Calculated properties

Formula	Case	Method	Remark	Result
disordered RuO2 layer on Ru(0001), with 3.8 OH per nm² (a model of ruthenium's native oxide), carrying the product of O-H* + MoOCl4 → O-MoOCl3* + HCl	H2 adsorbed, 1.57 nm² cell	r²SCAN+rVV10	not checked against measurements; one patch of a glass that a learned potential made	molecular ΔE_ads (negative for binding) -0.13 eV
Cl/Si0.5Ge0.5(100)-(2×1) (two Cl per dimer, one on each atom)	reaction PH2(tBu) → PH(tBu)* + H* (PH2(tBu) = (tert-butyl)phosphine), A = 1.22 nm², P = 10 Pa	transition-state theory on optB88-vdW//r²SCAN+rVV10	r2SCAN+rVV10 missed its lab check on sticking probabilities; a lower, reacted state exists; one random arrangement of the alloy; with estimated vibrations	log10 k_fwd (k_fwd in s⁻¹, adsorbed reactant) at 250 °C 3.3
amorphous Al2O3 with 7.2 OH per nm²	reaction O-[C10H23Si]* + MoO2Cl2 → O-MoOCl2(O[C10H23Si])* at a full inhibitor layer of (dimethylamino)dimethyl(octyl)silane (bound by SiMe2(nOct)(NMe2) + H* → SiC10H23* + C2H7N; 2.7 per nm²), 1.11 nm² cell	ωB97M-V//r²SCAN+rVV10	not checked against measurements; one patch of a glass that a learned potential made; the slab has a lower form	ΔEr for forming the adsorbed products from the non-interacting reactants -1.01 eV
amorphous HfO2 with 6.7 OH per nm²	reaction O-H* + ZnEt2 → O-ZnEt* + C2H6 (ZnEt2 = diethylzinc) at a full inhibitor layer of aniline (bound by aniline + OH* → C6H6N* + H2O; 4.2 per nm²), less one molecule per cell,, 1.19 nm² cell	r²SCAN+rVV10	not checked against measurements; one patch of a glass that a learned potential made	ΔETS (vs. separated reactants) -0.24 eV; energy barrier with respect to the adsorbed state 0.56 eV; transition-state destabilization by the inhibitor (positive if raised), inhibited minus uninhibited surface at their respective best sites 0.21 eV; ΔEr for forming the adsorbed products from the non-interacting reactants -1.80 eV; overall energy change of reaction from isolated reactants to isolated products -1.73 eV
H-passivated Si(100)-2×1 with each dimer atom bonded to one H	reaction MoO2Cl2 → MoO2Cl* + Cl* (opening one of the surface's Si-Si bonds), A = 1.18 nm², P = 10 Pa	transition-state theory on rev-vdW-DF2//r²SCAN+rVV10	this method missed its lab check on sticking probabilities; a lower path may exist; a lower, reacted state exists; a spin crossing wasn't calculated; other bonds change too; with estimated vibrations	log10 k_fwd (k_fwd in s⁻¹, adsorbed reactant) at 250 °C 0.2
bare Ru(0001)	reaction Ru(EtCp)2 → C14H17Ru* + H* (by C-H scission; Ru(EtCp)2 = bis(ethylcyclopentadienyl)ruthenium) at a full inhibitor layer of CF3C2H4SH (bound by CF3C2H4SH → C3H4SF3* + ½ H2; 5.7 per nm²), less one molecule per cell,, 1.57 nm² cell	r²SCAN+rVV10	not checked against measurements; the reference layer relaxed to a lower form	ΔETS (vs. separated reactants) 0.94 eV; energy barrier with respect to the adsorbed state 1.73 eV; transition-state destabilization by the inhibitor (positive if raised), inhibited minus uninhibited surface at their respective best sites 3.23 eV; ΔEr for forming the adsorbed products from the non-interacting reactants 0.50 eV
bare cubic TaN(100), distorted	reaction Ta(NMe2)5 → Ta(NMe2)4* + NMe2* (Ta(NMe2)5 = pentakis(dimethylamido)tantalum) at a full inhibitor layer of aniline (bound by aniline → C6H6N* + ½ H2; 3.9 per nm²), 1.54 nm² cell, gas at 10 Pa	transition-state theory on r²SCAN+rVV10	not checked against measurements; a structure isn't fully relaxed; from a constrained structure, not a true saddle; its electronic state is in doubt; the ideal slab's distortion is peculiar to this cell; with estimated vibrations	activation energy of the reaction from the adsorbed state, from the local Arrhenius slope at 250 °C 6.56 eV; log10 of the forward prefactor in s⁻¹ at 250 °C, with the adsorbed state as the initial state 10.2; log10 k_fwd (k_fwd in s⁻¹, adsorbed reactant) at 250 °C -53.0; log10 of the reaction probability at 250 °C -66.8
bare W(110)	reaction Hf(NMe2)4 → C8H23HfN4* + H* (by C-H scission; Hf(NMe2)4 = tetrakis(dimethylamido)hafnium) at a full inhibitor layer of (dimethylamino)dimethyl(3,3,3-trifluoropropyl)silane (bound by SiMe2(C2H4CF3)(NMe2) → SiC6H13NF3* + CH3*; 1.3 per nm²), 1.48 nm² cell	r²SCAN+rVV10	an unconfirmed saddle; the inhibitors move aside, over an unknown barrier	q_Bader of the reacting W atom at the transition state 0.11 e; q_Bader of the reacting C atom at the transition state 0.54 e; q_Bader of the reacting H atom at the transition state -0.35 e